First-principles data

According to r²SCAN on r²SCAN+rVV10 geometries, a Pca2_1 HfO$_2$ (001) slab in vacuum (6 cation layers) (polar axis c, 1×2 cell, with 2 × (OH⁻ added on the positive face and H⁺ added on the negative face), doped with 1 N for O and 1 F for O per 52 Å² cell, dopants in the middle layers) (remark: not checked against measurements) has a solution energy (taking up HF and NH3 and giving off H2O) of 1.793 eV per N.